First-principles data

Calculations on CF2 adsorbed on amorphous SiO2 (F: 4.1 nm⁻²) (coverage 0.69 per nm², reacted: its C on 1 O and 1 Si, inserted into a surface bond, and in the surface 1 Si-O bond opened) with rev-vdW-DF2//r2SCAN+rVV10 (remark: not checked against measurements; one small patch, and a learned potential made the glass; the surface is metastable, as it has a lower form; other products may be lower) yield an adsorption energy with surface reaction, referenced to the gas-phase molecule (exothermic negative) of -1.56 eV.

With rev-vdW-DF2//r2SCAN+rVV10, we obtain for the SiCl4/amorphous HfO2 adsorption system with a bare substrate (coverage 0.84 per nm², reacted: split into SiCl2 (on O) and 2 × Cl (on Hf), 2 Si-Cl bonds opened) (remark: not checked against measurements; one small patch, and a learned potential made the glass; other products may be lower) an adsorption energy with surface reaction, referenced to the gas-phase molecule (exothermic negative) of -2.74 eV.

Calculations on SiHCl3 adsorbed on bare Rh(111) (coverage 1.01 per nm², reacted: split into SiCl2 (on Rh), H (on Rh) and Cl (on Rh), 1 Si-H and 1 Si-Cl bonds opened) with r2SCAN+rVV10 (remark: this method missed its lab check; other products may be lower) yield an adsorption energy with surface reaction, referenced to the gas-phase molecule (exothermic negative) of -3.49 eV.

With ωB97M-V//r2SCAN+rVV10, we obtain for HBr adsorbed on Ge(100)-(2×1), with one OH and one H on each dimer, and every OH on the same side of the row (coverage 0.78 per nm², reacted: split into Br (unbound) and H (on O), 1 Br-H bond opened) (remark: not checked against measurements; other products may be lower) an adsorption energy with surface reaction, referenced to the gas-phase molecule (exothermic negative) of -0.92 eV.

With rev-vdW-DF2, we obtain for SiMe3(NHSiMe3) adsorbed on bare β-Mo2N(001) (coverage 0.69 per nm², reacted: split into Si2C5H16N (on Mo) and CH3 (on Mo), 1 Si-C bond opened) (remark: the same calculation in r2SCAN+rVV10 missed its lab check; the surface is metastable, as it has a lower form; other products may be lower) an adsorption energy with surface reaction, referenced to the gas-phase molecule (exothermic negative) of -1.66 eV.

Calculations on atomic H adsorbed on GaAs(110), with one OH on each top Ga and one H on each top As (coverage 0.74 per nm², reacted: OH2 (with OH from the surface, unbound)) with RPBE-D3//r2SCAN+rVV10 (remark: not checked against measurements; the surface is metastable, as it has a lower form; other products may be lower) yield an adsorption energy with surface reaction, referenced to the gas-phase molecule (exothermic negative) of -1.62 eV.

With r2SCAN+rVV10, we obtain for CF2 adsorbed on bare C54-TiSi2(001) (coverage 0.64 per nm², reacted: split into CF (on Si and Ti) and F (on Ti), 1 C-F bond opened) (remark: not checked against measurements; the thin slab distorts; the surface is metastable, as it has a lower form; other products may be lower) an adsorption energy with surface reaction, referenced to the gas-phase molecule (exothermic negative) of -5.50 eV.

Calculations on RuO4/H/Si0.5Ge0.5(100)-(2×1) with 1 ML H, i.e. one H per surface dimer atom (coverage 0.82 per nm², reacted: split into RuO3 (on Ge and Si) and O (on Si), 1 Ru-O bond opened) with HSE06-D3//r2SCAN+rVV10 (remark: not checked against measurements; one random arrangement of the alloy; other products may be lower) yield an adsorption energy with surface reaction, referenced to the gas-phase molecule (exothermic negative) of -5.46 eV.

Calculations on adsorbed F2 on a bare monoclinic ZrO2 (-111) surface (coverage 0.75 per nm², reacted: split into 2 × F (on Zr), 1 F-F bond opened) with rev-vdW-DF2//r2SCAN+rVV10 (remark: not checked against measurements) yield an adsorption energy with surface reaction, referenced to the gas-phase molecule (exothermic negative) of -4.08 eV.

With RPBE-D3//r2SCAN+rVV10, we obtain for SiH4 adsorbed on fluorinated rutile SnO2(110) with 4.7 terminal and 4.7 bridging F per nm² (coverage 0.78 per nm², reacted: split into SiH2F2 (with F2 from the surface, unbound) and H2 (unbound), 2 Si-H bonds opened and 1 H-H bond formed) (remark: not checked against measurements; electrons probably enter the slab's conduction band, so it's sensitive to the cell and method; depends on the slab's thickness; other products may be lower) an adsorption energy with surface reaction, referenced to the gas-phase molecule (exothermic negative) of -2.27 eV.

With ωB97M-V//r2SCAN+rVV10, we obtain for HF adsorbed on bare α-Al2O3(0001) (coverage 0.73 per nm², reacted: split into F (on Al) and H (on O), 1 F-H bond opened) (remark: not checked against measurements) an adsorption energy with surface reaction, referenced to the gas-phase molecule (exothermic negative) of -2.37 eV.

Calculations on HCl on AlN(0001) covered by F at three-quarters of a monolayer, counted per top Al atom (coverage 1.00 per nm², reacted: split into Cl (on Al) and H (on F), 1 Cl-H bond opened) with HSE06-D3//r2SCAN+rVV10 (remark: not checked against measurements; the slab has an unscreened polarization field; other products may be lower) yield an adsorption energy with surface reaction, referenced to the gas-phase molecule (exothermic negative) of -1.38 eV.

With r2SCAN+rVV10, we obtain for AlMe2Cl adsorbed on bare amorphous InGaZnO4 (coverage 0.86 per nm², reacted: split into AlCH3Cl (on O) and CH3 (on O), 1 Al-C bond opened) (remark: not checked against measurements; one small patch, and a learned potential made the glass; counts from the monomer, though the vapour can be largely dimers; other products may be lower) an adsorption energy with surface reaction, referenced to the gas-phase molecule (exothermic negative) of -3.76 eV.

Calculations on the enol tautomer of acetylacetone on pristine RuO2(110) (coverage 0.85 per nm², reacted: split into C5H7O2 (on Ru) and H (on O), 1 O-H bond opened) with vdW-DF2 (remark: the same calculation in r2SCAN+rVV10 missed its lab check; other products may be lower) yield an adsorption energy with surface reaction, referenced to the gas-phase molecule (exothermic negative) of -2.27 eV.

With RPBE-D3//r2SCAN+rVV10, we obtain for HF on the clean SrO-terminated tetragonal SrTiO3(001) surface (coverage 0.83 per nm², reacted: split into F (on Sr) and H (on O), 1 F-H bond opened) (remark: not checked against measurements; the real surface's reconstruction is left out) an adsorption energy with surface reaction, referenced to the gas-phase molecule (exothermic negative) of -2.20 eV.

With RPBE-D3//r2SCAN+rVV10, we obtain for MoF6 adsorbed on fluorinated wurtzite ZnO(10-10), with 11.9 F per nm² (coverage 0.75 per nm², reacted: split into MoOF5 (with O from the surface, on Zn) and F (on Zn), 1 Mo-F bond opened) (remark: not checked against measurements; the surface is metastable, as it has a lower form; other products may be lower) an adsorption energy with surface reaction, referenced to the gas-phase molecule (exothermic negative) of -1.00 eV.

With rev-vdW-DF2, we obtain for SiH(NMe2)3 adsorbed on bare Ru(0001) (coverage 0.99 per nm², reacted: split into SiC6H18N3 (on Ru) and H (on Ru), 1 Si-H bond opened) (remark: the same calculation in r2SCAN+rVV10 missed its lab check; other products may be lower) an adsorption energy with surface reaction, referenced to the gas-phase molecule (exothermic negative) of -3.32 eV.

With ωB97M-V//r2SCAN+rVV10, we obtain for acetic acid adsorbed on Si(111), with one H on each top Si atom (coverage 0.87 per nm², reacted: C2H5O2 (with H from the surface, on Si)) (remark: not checked against measurements; other products may be lower) an adsorption energy with surface reaction, referenced to the gas-phase molecule (exothermic negative) of -1.10 eV.

With RPBE-D3//r2SCAN+rVV10, we obtain for EtSH adsorbed on bare bixbyite Y2O3(111) (coverage 0.52 per nm², reacted: split into C2H5S (on Y) and H (on O), 1 S-H bond opened) (remark: not checked against measurements; other products may be lower) an adsorption energy with surface reaction, referenced to the gas-phase molecule (exothermic negative) of -2.32 eV.

Calculations on PH3 on an otherwise clean Co(0001) surface (coverage 1.19 per nm², reacted: split into PH2 (on Co) and H (on Co), 1 P-H bond opened) with r2SCAN+rVV10 (remark: this method missed its lab check; other products may be lower) yield an adsorption energy with surface reaction, referenced to the gas-phase molecule (exothermic negative) of -2.16 eV.

Calculations on SiMe3(NHSiMe3) adsorbed on bare Pt(111) (coverage 0.94 per nm², reacted: split into Si2C5H16N (on Pt) and CH3 (on Pt), 1 Si-C bond opened) with rev-vdW-DF2 (remark: the same calculation in r2SCAN+rVV10 missed its lab check; other products may be lower) yield an adsorption energy with surface reaction, referenced to the gas-phase molecule (exothermic negative) of -2.07 eV.

Calculations on adsorbed SiH4 on rutile TiO2(110) after chlorination to 2.6 terminal plus 2.6 bridging Cl per nm² (coverage 0.87 per nm², reacted: split into SiH2Cl (with Cl from the surface, on O) and H2 (unbound), 2 Si-H bonds opened and 1 H-H bond formed) with r2SCAN+rVV10 (remark: not checked against measurements; depends on the slab's thickness; other products may be lower) yield an adsorption energy with surface reaction, referenced to the gas-phase molecule (exothermic negative) of -1.62 eV.

With ωB97M-V//r2SCAN+rVV10, we obtain for 2,2,6,6-tetramethyl-3,5-heptanedione (enol) adsorbed on bare Cu2O(111) (coverage 0.81 per nm², reacted: split into C11H19O2 (on Cu) and H (on O), 1 O-H bond opened) (remark: other products may be lower) an adsorption energy with surface reaction, referenced to the gas-phase molecule (exothermic negative) of -2.40 eV.

Calculations on MeSO3H adsorbed on TiN(111), with a full layer of NH in the places of the next N (coverage 1.08 per nm², reacted: split into CH3SO3 (unbound) and H (on N), 1 O-H bond opened) with rev-vdW-DF2 (remark: not checked against measurements; an idealized termination; other products may be lower) yield an adsorption energy with surface reaction, referenced to the gas-phase molecule (exothermic negative) of -1.18 eV.

Calculations on AlMe2Cl adsorbed on bare bixbyite In2O3(111) (coverage 0.56 per nm², reacted: split into AlCH3Cl (on O) and CH3 (on O), 1 Al-C bond opened) with RPBE-D3//r2SCAN+rVV10 (remark: not checked against measurements; electrons probably enter the slab's conduction band, so it's sensitive to the cell and method; counts from the monomer, though the vapour can be largely dimers; other products may be lower) yield an adsorption energy with surface reaction, referenced to the gas-phase molecule (exothermic negative) of -2.69 eV.

Calculations on SiMe2(NMe2)2 adsorbed on bare Ti(0001) (coverage 0.84 per nm², reacted: split into SiC4H10N (on Ti), 2 × H (on Ti) and C2H6N (on Ti), 1 Si-N and 2 C-H bonds opened) with r2SCAN+rVV10 (remark: this method missed its lab check; the slab's magnetism is unchecked; the slab's magnetism is probably much exaggerated; other products may be lower) yield an adsorption energy with surface reaction, referenced to the gas-phase molecule (exothermic negative) of -4.12 eV.

Calculations on H2S adsorbed on bare hexagonal La2O3(0001) (coverage 0.83 per nm², reacted: split into SH (on La) and H (on O), 1 S-H bond opened) with rev-vdW-DF2//r2SCAN+rVV10 (remark: not checked against measurements; other products may be lower) yield an adsorption energy with surface reaction, referenced to the gas-phase molecule (exothermic negative) of -1.08 eV.

Calculations on NH2/θ-TaN(0001) with a full monolayer of NH on the next-layer N positions (coverage 1.12 per nm², reacted: NH3 (with H from the surface, unbound)) with r2SCAN+rVV10 (remark: not checked against measurements; an idealized termination; other products may be lower) yield an adsorption energy with surface reaction, referenced to the gas-phase molecule (exothermic negative) of -1.83 eV.

Calculations on SiF4 on the 0.5 ML threefold-O (2×1) precovered Mo(110) surface (coverage 0.89 per nm², reacted: split into SiF3 (on O) and F (on Mo), 1 Si-F bond opened) with vdW-DF2 (remark: not checked against measurements; other products may be lower) yield an adsorption energy with surface reaction, referenced to the gas-phase molecule (exothermic negative) of -0.53 eV.

Calculations on AlMe2Cl adsorbed on GaN(0001), with three F for every four top Ga atoms (coverage 0.95 per nm², reacted: split into AlC2H6 (on F and Ga) and Cl (on Ga), 1 Al-Cl bond opened) with HSE06-D3//r2SCAN+rVV10 (remark: not checked against measurements; the slab has an unscreened polarization field; counts from the monomer, though the vapour can be largely dimers; other products may be lower) yield an adsorption energy with surface reaction, referenced to the gas-phase molecule (exothermic negative) of -4.21 eV.

Calculations on Co(CO)3(NO) adsorbed on bare RuAl(110) (coverage 1.00 per nm², reacted: split into CoC2NO3 (on Al and Ru) and CO (on Ru), 1 Co-C bond opened) with r2SCAN+rVV10 (remark: this method missed its lab check; other products may be lower) yield an adsorption energy with surface reaction, referenced to the gas-phase molecule (exothermic negative) of -4.69 eV.

With r2SCAN+rVV10, we obtain for Si2Cl6 adsorbed on bare InP(110) (coverage 0.68 per nm², reacted: split into Si2Cl5 (on P) and Cl (on In), 1 Si-Cl bond opened) (remark: this method missed its lab check; other products may be lower) an adsorption energy with surface reaction, referenced to the gas-phase molecule (exothermic negative) of -1.70 eV.